{"formula": "RbK2CmV2O8", "sg": "P-3m1", "xc": "r²SCAN", "ΔHf [eV/atom]": -2.7}
{"formula": "ZrVSb", "sg": "I4/mmm", "xc": "r²SCAN", "ΔHf [eV/atom]": -0.6}
{"formula": "Sc2AsBrCl", "sg": "P3m1, trigonal", "xc": "r2SCAN+rVV10", "ΔHf [eV/atom]": -1.9}
{"formula": "SrGaUO5", "sg": "C2/c, monoclinic", "xc": "r2SCAN+U", "ΔHf [eV/atom]": -3.1}
{"formula": "SrYCu2", "sg": "Amm2, orthorhombic", "xc": "r²SCAN", "ΔHf [eV/atom]": -0.1}
{"formula": "Li4Pt2PbSn", "sg": "P-4m2, tetragonal", "xc": "r²SCAN", "ΔHf [eV/atom]": -0.6}
{"formula": "La2NiPt6B", "sg": "R-3m, rhombohedral", "xc": "r²SCAN", "ΔHf [eV/atom]": -0.9}
{"formula": "Ca3Rh4P4", "sg": "I-43m, cubic", "xc": "r²SCAN", "ΔHf [eV/atom]": -1.0}
{"formula": "Cs2Cu2HfS4", "sg": "C2/m, monoclinic", "xc": "r²SCAN", "ΔHf [eV/atom]": -1.3}
{"formula": "AgCu3Se2", "sg": "C2/m, monoclinic", "xc": "r²SCAN", "ΔHf [eV/atom]": -0.1}
{"formula": "Pd2PtCu2Au2", "sg": "C2/m, monoclinic", "xc": "r²SCAN", "ΔHf [eV/atom]": -0.1}
{"formula": "Zr3CuZn3", "sg": "Imm2", "xc": "r²SCAN", "ΔHf [eV/atom]": -0.2}